Computed values

Calculations on SnSiO4 in Cmmm (+1% biaxial strain in the (010) plane) with GW (G₀W₀@LDA) yield a computed band gap of 3.96 eV.